{"formula": "tetragonal Mg2Hg4MnZnTe8", "sg": "I-42m", "xc": "BEEF-vdW", "remark": "doubtful: it includes the strain energy of another functional's geometry", "energy of mixing from MgHg2ZnTe4 and MgHg2MnTe4 in the P-4m2 structure [meV/atom]": -2.084}